compound & space group & system & theory & remark & result \\
\hline
(10$\bar{1}$0)-oriented NiAgCu$_4$ surface & P$\bar{3}$m1 & 4.5 Å film & r2SCAN meta-GGA & - & N(E) within ~0.2 eV of E$_F$ 0.508 states/eV per atom; spin polarization near the Fermi level -37.89 %; largest local magnetic moment (spin contribution) 0.601 μ_B \\
BiPTe & Pnma & - & r2SCAN meta-GGA & doubtful: it includes the strain energy of another functional's geometry & ΔE$_f$ 0.09 eV atom⁻¹ \\
Y3Pt2AgIn3 & P31m & neutral In vacancy, 27-atom cell & r2SCAN-L & - & N(E) within ~0.4 eV of E$_F$ 0.535 states/eV per atom \\
Zr2NiPt & Pmc21 & - & HSE03 & - & computed VBM–CBM gap 0.00 eV \\